* Hf4CN3(10-10) in P-3m1, no. 164, slab thickness = 10.9 Å: HSE (remark: doubtful: it includes the strain energy of another functional's geometry) surface energy 2.4 J/m²
* CsCl-type CaHg in Pm-3m, (110) surface, 15.8 Å film: WC (remark: doubtful: it includes the strain energy of another functional's geometry) surface energy 0.7 J/m²